{"formula": "O-covered TiN(111) (1 ML O in the sites the next N layer would occupy), 1/3 of the O carrying H", "case": "reaction O-H* + Mo(NMe2)4 → O-Mo(NMe2)3* + HNMe2 (Mo(NMe2)4 = tetrakis(dimethylamido)molybdenum), 0.93 nm² cell", "xc": "rev-vdW-DF2//r2SCAN+rVV10", "remark": "r2SCAN+rVV10 missed its lab check on barriers; a lower, reacted state exists; from a constrained structure, not a true saddle", "activation barrier from the adsorbed state [eV]": 0.17}
{"formula": "c-elemental silicon", "case": "Sc on a lattice site (Sc(Si)), charge +1, Sc relaxed off the site, no free-carrier scattering, 1e20 defects/cm³", "xc": "r2SCAN + T-matrix and Boltzmann transport", "remark": "this method missed its lab check on dopants that give free carriers; rough, as its electronic state depends on the k-points; rough, as an atom is too loosely held to be harmonic; sensitive to a small gap between the defect's levels", "decrease in the lattice contribution to the thermal conductivity at 300 K [%]": 67, "increase in thermal resistivity at 300 K [m K/kW]": 12}
{"formula": "splitting of surface-bound AlH(N(CH3)2) into surface-bound AlH and N(CH3)2 fragments on the Al-terminated (100) face of RuAl", "xc": "harmonic transition-state theory on rev-vdW-DF2", "remark": "this method missed its lab check on barriers", "decadic logarithm of the forward rate coefficient in s⁻¹ at 200 °C": 2.7, "decadic logarithm of the forward rate coefficient in s⁻¹ at 300 °C": 4.8, "decadic logarithm of the forward rate coefficient in s⁻¹ at 400 °C": 6.2, "common logarithm of the rate constant of the back reaction in s⁻¹ per site, at 300 °C and unit coverages": 10.1}
{"formula": "SbCl3-adsorbed hydroxylated α-Al2O3 (0001) surface, 15.3 bridging OH groups/nm²", "case": "coverage 0.73 per nm², intact", "xc": "r2SCAN+rVV10", "deformation energy of the surface [eV]": 0.18, "deformation energy of the adsorbate [eV]": 0.09, "interaction energy between the deformed adsorbate and the deformed surface [eV]": -1.23, "nonlocal dispersion component of E_ads [eV]": -0.35, "ZPE change on adsorption [eV]": 0.01, "highest-frequency harmonic mode of the adsorbate [1/cm]": 344}
{"formula": "near-surface outward diffusion of atomic N in the Si-terminated NiSi2(111) slab", "case": "2.0 N atoms/nm², from its most stable site 2.58 to 5.16 Å deep to that up to 2.58 Å deep", "xc": "rev-vdW-DF2 + harmonic transition-state theory", "remark": "not checked against measurements; a whole plane shifted sideways, so it may depend on the slab's size; a lower minimum on the inner side makes the barrier from there higher", "lg(k/s⁻¹) at 200 °C": 8.1, "lg(k/s⁻¹) at 300 °C": 9.0, "lg(k/s⁻¹) at 400 °C": 9.5}
{"formula": "the reaction Ru(MeCp)2(g) + 31 O3(g) → Ru(s) + 12 CO2(g) + 31 O2(g) + 7 H2O(g)", "xc": "ωB97M-V with measured sublimation enthalpies", "remark": "this method missed its lab check", "reaction enthalpy ΔH at T = 298 K [eV]": -125.54}
{"formula": "bare Pt(111) versus amorphous SiO2 with 4.1 OH per nm²", "case": "initial uptake of tricarbonyl(trimethylenemethane)ruthenium with no inhibitor, precursor at 10 Pa", "xc": "transition-state theory on rev-vdW-DF2//r2SCAN+rVV10 (no better than guessing on published processes)", "remark": "this method missed its lab check on sticking probabilities; first steps on ideal surfaces, not a film's selectivity; one patch of a glass that a learned potential made; the limits are for a further step that takes 1 s or no time; the reference surface relaxed to a lower form; the slab has a lower form; this approach missed its lab check on selectivity; uptake on Pt(111) may be too high", "lower limit of the common logarithm of the Pt(111)-to-SiO2 uptake-rate ratio at 250 °C": 7.9, "lower limit of the common logarithm of the Pt(111)-to-SiO2 uptake-rate ratio at 350 °C": 7.5, "maximum log10 ratio of uptake rates, Pt(111) over SiO2, at 250 °C (upper bound)": 10.3, "maximum log10 ratio of uptake rates, Pt(111) over SiO2, at 350 °C (upper bound)": 11.6}
{"formula": "substitution of C6H4N3⁻ for H2O in aqueous [Cr(H2O)6]³⁺ to form [Cr(C6H5N3)(OH)(H2O)4]²⁺", "case": "ligand, in any protonation state: benzotriazole", "xc": "r2SCAN-D4/SMD//B3LYP-D4 with no outer waters", "remark": "the same calculation in ωB97M-V/SMD missed its lab check; the method's mean absolute error on like measurements is 8.8 log units", "log₁₀ K_bind (25 °C)": 18.7}
{"formula": "Ge (Fd-3m) with Al on 1.85% of the Ge sites (8.1×10²⁰ cm⁻³)", "case": "periodic array of neutral dopants, at the undoped r2SCAN lattice, no spin-orbit coupling, conduction band edge taken at L", "xc": "LAK on r2SCAN geometries", "remark": "the same calculation in HSE06 missed its lab check", "computed Δ(EC − EV) of the pristine host with the same density p of jellium-compensated holes [eV]": 0.004, "increase in the optical gap ΔEg,opt (undoped host, equal hole density in jellium) [eV]": 0.663, "m*h,opt of the undoped host at matched carrier density with jellium compensation [m_0]": 0.304, "unscreened plasma energy of the pristine host with as many holes and a uniform compensating background charge [eV]": 1.92}
{"formula": "trigonal Ni2Al3 intermetallic", "sg": "P-3m1", "case": "(0001) facet, outer planes as cut: Ni/Al/Ni/Al at depths of 0.0/0.7/1.4/2.4 Å, axes: 4.0 × 4.0 × 4.9 Å", "xc": "rev-vdW-DF2", "remark": "not checked against measurements", "workfunction [eV]": 4.82}
{"formula": "non-crystalline InGaZnO4", "case": "In atom (bonded to 5 O; 3.41 Å from the defect) at an O vacancy (charge 0; the missing O was bonded to 1 Ga and 3 Zn; nearest metals Zn at 1.7 Å, Zn at 1.8 Å, Ga at 1.8 Å, Zn at 2.6 Å and In at 3.4 Å)", "xc": "LAK on r2SCAN geometries", "remark": "such values missed their lab check, which had only other elements; a learned potential made the glass", "¹¹⁵In NMR quadrupolar coupling parameter C_Q [MHz]": -103}
{"formula": "an isolated pair of neutral Zr and Cs atoms", "case": "lowest electronic state found, head-on collision, by centre-of-mass energy", "xc": "scalar-relativistic PBE0", "remark": "not checked against measurements", "apsis of the collision at 1000 eV [Å]": 0.709, "apsis of the collision at 3000 eV [Å]": 0.506}
{"formula": "amorphous In-Zn mixed oxide with a molar In-to-Zn ratio of 1:3", "case": "In atom (neighbours O at 2.17, 2.23, 2.23, 2.25, 2.28 and 2.31 Å; nearest metal Zn at 2.89 Å; 4.71 Å from the defect) at an O vacancy (charge +1; the missing O was bonded to 1 In and 3 Zn; nearest metals In at 1.9 Å, Zn at 2.2 Å, Zn at 2.5 Å, Zn at 2.5 Å and In at 3.3 Å)", "xc": "LAK on r2SCAN geometries", "remark": "a learned potential made the glass; it may ionize in a larger cell; this form is never the stable one in HSE06", "l = 0 component of the spin population in the atom's PAW augmentation sphere [electrons]": 0.008, "p component of the local spin magnetization in the PAW sphere [electrons]": 0.000, "d-projected spin population within the atomic PAW sphere [electrons]": 0.000}
{"formula": "MoOF(ads) → MoO(ads) + F(ads) on the Mo(321) surface", "xc": "r2SCAN+rVV10//rev-vdW-DF2", "remark": "this method puts whole depositions too far uphill", "reaction energy with each species adsorbed separately [eV]": -0.59}
{"formula": "substitutional N at the Mo site 1.2 Å below the Si-terminated (10-11) surface of hexagonal MoSi2", "case": "N relaxes off the site", "xc": "rev-vdW-DF2", "Δz of N from the topmost clean-surface atoms (positive outward) [Å]": -0.20, "off-site relaxation distance of nitrogen [Å]": 2.33, "shortest N–Si distance [Å]": 1.79, "q_Bader(N) [e]": -2.08, "maximum host-atom displacement [Å]": 0.65}
{"formula": "gas-phase dissociative electron attachment e⁻ + pyridine → C5H4N⁻ (SMILES [c]1ccncc1) + H", "xc": "PBE0-D3(BJ)//ωB97X-D3(BJ)", "remark": "not checked against measurements", "thermochemical threshold at 0 K [eV]": 3.34}
{"formula": "W substituting for one Al atom at a depth of 4.0 Å in Al-terminated Al3Ti(110)", "xc": "rev-vdW-DF2", "Δz of W from the topmost clean-surface atoms (positive outward) [Å]": -3.95, "off-site relaxation distance of tungsten [Å]": 0.02, "shortest W–Ti distance [Å]": 2.71, "shortest W–Al distance [Å]": 2.83, "q_Bader(W) [e]": -1.51, "maximum host-atom displacement [Å]": 0.07}
{"formula": "the gas-phase dissociative electron attachment e⁻ + GeH2Et2 → GeH2Et⁻ + C2H5", "xc": "r2SCAN-D4//ωB97X-D3(BJ)", "remark": "not checked against measurements", "thermochemical threshold at 0 K [eV]": 1.49}
{"formula": "gaseous CoI3", "case": "name: cobalt triiodide", "xc": "r2SCAN-D4//ωB97X-D3(BJ)", "remark": "not checked against measurements; not a one-electron transition, so may not be a spectrum's first strong band; probably a little low, as the bonds to iodine come out too short", "vertical EA [eV]": 3.49, "anion vertical detachment energy [eV]": 3.81}
{"formula": "4H-carborundum", "case": "substitutional N on the C site next to a N interstitial (N(C)–N(i)), 4H polytype, charge +1, spin 1/2, on the quasi-cubic site of C, about Cs symmetry", "xc": "r2SCAN on HSE06 geometries", "net unpaired spin on all carbon atoms combined [electrons]": 0.81, "net unpaired spin on all nitrogen atoms combined [electrons]": 0.08, "net unpaired spin on all silicon atoms combined [electrons]": 0.11}
{"formula": "SiClF2* → SiF2* + Cl* on Ni/Si-terminated NiSi(111)", "xc": "r2SCAN+rVV10//rev-vdW-DF2", "remark": "the same calculation in rev-vdW-DF2 missed its lab check", "reaction barrier measured from the adsorbed reactant [eV]": 0.27}
{"formula": "gaseous Ir(CO)⁻", "case": "singlet, anion of: carbonyliridium", "xc": "ωB97X-D3(BJ)", "Hirshfeld charge of the iridium atom [e]": -0.62, "Hirshfeld (stockholder) charge of bound CO [e]": -0.38}
{"formula": "WSi2", "sg": "I4/mmm", "case": "C11b structure, in shear on (013) along [100], other stresses relaxed", "xc": "DFT-r2SCAN", "relative change in shear-plane spacing at 1.4% shear strain [%]": 0.0, "relative change in shear-plane spacing at 3.5% shear strain [%]": 0.1, "relative change in shear-plane spacing at 7% shear strain [%]": 0.4, "relative change in shear-plane spacing at 10.5% shear strain [%]": 1.0, "relative change in shear-plane spacing at 14% shear strain [%]": 1.8, "relative change in shear-plane spacing at 17.5% shear strain [%]": 2.9}
{"formula": "gas-phase dissociation Mo(MeCp)(CO)⁺ → Mo(CO) + MeCp⁺", "xc": "ωB97M-V//ωB97X-D3(BJ)", "remark": "not checked against measurements; a ground state's spin is unsure", "reaction energy for dissociation at 0 K [eV]": 5.88}